Calculations on LaCo2GeSi (I4mm) with GGA-PBE yield an E_form of -0.66 eV per atom.